* Ti2PdNi3Al2 (P3m1): DFT-r2SCAN E_form -0.59 eV atom⁻¹
* Mn2NiAl3 (P4/mmm): DFT-PBEsol E_form -0.39 eV atom⁻¹